DFT results

tin germanide SnGe11 [R3], point defect As_Ge (site 2 of 7), 1 out of 44; r2SCAN; density of states within about 0.4 eV of the Fermi level 0.144 states/eV per atom
zinc cadmium tin telluride ZnCdSn6Te8 [I4/mmm]; PBEsol; density of states within about 0.4 eV of the Fermi level 0.222 states/eV per atom
Co-Cu-Al compound CoCuAl [P2_1/m]; HSE06; density of states within about 0.4 eV of the Fermi level 0.247 states/eV per atom; spin polarisation near the Fermi level -18.87 %; largest spin moment on one atom 1.905 μB
Ca-Ni-Al-Ga compound CaNi2AlGa [F222]; HSE06; density of states within about 0.4 eV of the Fermi level 0.386 states/eV per atom
magnesium vanadium iron oxide Mg6VFeO8 [P4/mmm], point defect Vac_Mg^0 (site 1 of 3), calculated in a cell of 32 atoms; optB86b-vdW; density of states within about 0.4 eV of the Fermi level 0.299 states/eV per atom; spin polarisation near the Fermi level 25.15 %; net spin moment of the cell 12.28 μB; largest spin moment on one atom 3.440 μB
B2 TiRu, point defect Y_Ru, 1 out of 16; r2SCAN+SOC; density of states within about 0.4 eV of the Fermi level 0.446 states/eV per atom
Ni-Cu-Al compound NiCu2Al [P4/mmm], point defect Zn_Al, dopant: Zn, 25%; r2SCAN; density of states within about 0.4 eV of the Fermi level 0.361 states/eV per atom
Ta2NbWS8 [P3m1], Sc substituting for Ta (site 2 of 2), 1 in 6; rVV10; density of states within about 0.4 eV of the Fermi level 0.481 states/eV per atom
Y-Cu-In compound YCuIn5 [P4/mmm], point defect In_Cu^0, calculated in a cell of 28 atoms; HSEsol; density of states within about 0.4 eV of the Fermi level 0.320 states/eV per atom
Sc-Pt-Zn-Ga compound Sc4PtZn2Ga [R-3m], point defect Zn_Pt^0, calculated in a cell of 32 atoms; vdW-DF3-opt1; density of states within about 0.4 eV of the Fermi level 0.637 states/eV per atom
zirconium niobium nitride ZrNb2N3 [R32]; LDA; density of states within about 0.4 eV of the Fermi level 0.340 states/eV per atom
WPO5 [C2/c], point defect Sb_P, 1 out of 4; PBEsol; density of states within about 0.4 eV of the Fermi level 0.326 states/eV per atom
Ti2AlC MAX phase; HISS; density of states within about 0.4 eV of the Fermi level 0.257 states/eV per atom
Fe-Ga compound FeGa [R-3m]; PBEsol; density of states within about 0.4 eV of the Fermi level 0.749 states/eV per atom; spin polarisation near the Fermi level -30.50 %; largest spin moment on one atom 2.064 μB
Ti-Nb-Sn compound Ti2NbSn [Fm-3m]; HSE06; density of states within about 0.4 eV of the Fermi level 0.594 states/eV per atom
Ni-In compound Ni3In [P6_3/mmc], point defect Ag_In, 1 out of 6; r2SCAN; density of states within about 0.4 eV of the Fermi level 0.879 states/eV per atom; spin polarisation near the Fermi level -50.73 %; largest spin moment on one atom 0.414 μB
RhCu7 [Fm-3m], neutral H interstitial, 32-atom cell; r2SCAN+SOC; density of states within about 0.4 eV of the Fermi level 0.405 states/eV per atom
yttrium iridium silicide Y2IrSi2 [C2/m], point defect Rh_Ir, 1 out of 6; HSE12; density of states within about 0.4 eV of the Fermi level 0.421 states/eV per atom
Ir-Cu compound Ir3Cu [C2/m], point defect V_Cu^0, calculated in a cell of 36 atoms; HSE06; density of states within about 0.4 eV of the Fermi level 0.570 states/eV per atom
Hf3GaC2 [P63/mmc], neutral Ga-on-C antisite, 36-atom cell; HSEsol; density of states within about 0.4 eV of the Fermi level 0.237 states/eV per atom
AlB2-type molybdenum diboride, point defect Se_B, 1 out of 16; PBEsol; density of states within about 0.4 eV of the Fermi level 0.522 states/eV per atom
Ti4N2PSb [P-6m2], point defect C_P, 1 out of 4; r2SCAN+rVV10; density of states within about 0.4 eV of the Fermi level 0.555 states/eV per atom
Ca3FeN3 [P63/m], neutral N vacancy, 28-atom cell; BEEF-vdW; density of states within about 0.4 eV of the Fermi level 0.352 states/eV per atom; spin polarisation near the Fermi level 11.84 %; net spin moment of the cell 0.874 μB; largest spin moment on one atom 2.363 μB
Y2Ru3RhSi4 [P-4m2]; PBEsol; density of states within about 0.4 eV of the Fermi level 0.446 states/eV per atom
B2 nickel monoaluminide [Pm-3m], point defect Zn_Al, dopant: Zn, 6.25%; WC; density of states within about 0.4 eV of the Fermi level 0.453 states/eV per atom
V-Ru compound V2Ru3 [I4/mmm], point defect Ti_V, 1 out of 10; r2SCAN; density of states within about 0.4 eV of the Fermi level 0.765 states/eV per atom
Nb-Au compound NbAu2 [P6/mmm], point defect Pt_Au, dopant: Pt, 5.56%; AM05; density of states within about 0.4 eV of the Fermi level 0.341 states/eV per atom
V-Ti-Nb-Ga compound V4TiNbGa4 [P4/m]; optB86b-vdW; density of states within about 0.4 eV of the Fermi level 0.746 states/eV per atom
calcium zirconium iridium silicide CaZrIr4Si4 [P4/mmm], point defect Ge_Si (site 2 of 2), 1 out of 16; HSE06; density of states within about 0.4 eV of the Fermi level 0.225 states/eV per atom
Nb4B2SnGe [P-6m2], point defect O_i^0, calculated in a cell of 32 atoms; r2SCAN; density of states within about 0.4 eV of the Fermi level 0.422 states/eV per atom
Sc-Pt-In compound Sc3Pt4In [R-3m], point defect V_Sc^0 (14-fold site), calculated in a cell of 32 atoms; HSE12; density of states within about 0.4 eV of the Fermi level 0.373 states/eV per atom
P-Ti3AlC, point defect Zr_Ti, 1 out of 24; r2SCAN; density of states within about 0.4 eV of the Fermi level 0.640 states/eV per atom